First-principles data

compound & functional & lg(k_fwd/s⁻¹) at 200 °C & lg(k_fwd/s⁻¹) at 300 °C & lg(k_fwd/s⁻¹) at 400 °C & 300 °C reverse rate constant per site at unit coverages, log10(k/s⁻¹) \\
\hline
the reaction Al(CH3)* → Al* + CH3* on Ru(10-15) & harmonic transition-state theory on RPBE//rev-vdW-DF2 & 8.1 & 8.7 & 9.2 & 8.6 \\